DFT results

| formula | space group | system | theory | result |
|---|---|---|---|---|
| TaGeW2Si2 | Amm2 | at 15 GPa | HSEsol | density of states within about 0.2 eV of the Fermi level 0.426 states/eV per atom |
| Ca4PdCuZn2 | P-6m2 | - | r2SCAN+D3(BJ) | density of states within about 0.2 eV of the Fermi level 0.659 states/eV per atom; shear modulus (Hill average) 12.79 GPa; Young's modulus (Hill average) 33.90 GPa; elastic constant C11 67.72 GPa; elastic constant C12 43.40 GPa; elastic constant C13 14.74 GPa |
| elemental bromine | I4/mmm | - | MGGAC | density of states within about 0.2 eV of the Fermi level 0.436 states/eV per atom; mean Fermi velocity 12.52 10⁵ m/s |
| Ta2Mo5 | C2/m | - | LDA | density of states within about 0.2 eV of the Fermi level 0.521 states/eV per atom |
| Hf2ReS3Se3 | Cm | under biaxial strain of -0.5% in the (001) plane | rVV10 | density of states within about 0.2 eV of the Fermi level 0.251 states/eV per atom; energy relative to the unstrained cell 0.371 meV/atom; mean in-plane stress, positive in tension -0.507 GPa |
| germanium(II) selenide | P6_3/mmc | under biaxial strain of +2.4% in the (10-10) plane | r²SCAN | density of states within about 0.2 eV of the Fermi level 0.161 states/eV per atom; mean Fermi velocity 4.393 10⁵ m/s; energy relative to the unstrained cell 8.423 meV/atom; mean in-plane stress, positive in tension 2.393 GPa |
| Au5Sn4Bi | P3m1 | - | PBEsol | density of states within about 0.2 eV of the Fermi level 0.370 states/eV per atom |
| HfPt2Se5Te | P3m1 | on the lattice of VPt2Se5Te | r2SCAN+rVV10 | density of states within about 0.2 eV of the Fermi level 0.130 states/eV per atom |
| UHg2 | P6/mmm | - | BEEF-vdW | density of states within about 0.2 eV of the Fermi level 1.126 states/eV per atom; mean Fermi velocity 2.218 10⁵ m/s; spin polarisation near the Fermi level 62.93 %; largest spin moment on one atom 3.139 μB |
| MnFeCo3PtNi2 | P2/m | under biaxial strain of +3.6% in the (001) plane | r²SCAN | density of states within about 0.2 eV of the Fermi level 0.621 states/eV per atom; spin polarisation near the Fermi level -53.56 %; largest spin moment on one atom 3.509 μB |
| HfPo | F-43m | - | PBEsol+SOC | density of states within about 0.2 eV of the Fermi level 1.631 states/eV per atom; energy relative to the NiAs type structure 908.5 meV/atom |
| Ca2Ni3As | R-3m | +1.2% shear strain between [0001] and [11-20] | PBEsol | density of states within about 0.2 eV of the Fermi level 0.551 states/eV per atom; energy relative to the unstrained cell 0.251 meV/atom; shear stress 0.426 GPa |